| compound | symmetry | method | result |
|---|---|---|---|
| monoclinic InSb$_2$S$_4$I | C2/m, no. 12 | r2SCAN+rVV10 | absolute value of eQV_zz/h at the antimony nucleus 191 MHz; highest-frequency Sb NQR line 54.9 MHz; V$_{zz}$ at the I nucleus 26.2 ×10²¹ V/m²; I-site field-gradient asymmetry parameter 0.51; absolute value of eQV_zz/h at the iodine nucleus 435 MHz; highest-frequency I NQR line 125 MHz |
| Ba4GeSb4 | P42/nmc | r2SCAN+rVV10 | absolute value of eQV_zz/h at the germanium nucleus 0.330 MHz; highest-frequency Ge NQR line 0.055 MHz; V$_{zz}$ at the Sb nucleus 41.1 ×10²¹ V/m²; Sb-site field-gradient asymmetry parameter 0.23; absolute value of eQV_zz/h at the antimony nucleus 540 MHz; highest-frequency Sb NQR line 160 MHz |